Computed values

Within r2SCAN, Sb replacing Pb in sodium lead iodide Na2PbI4 (space group Cmmm, orthorhombic) (1 out of 4) (remark: doubtful) is found to have a b lattice parameter of 12.94 Å.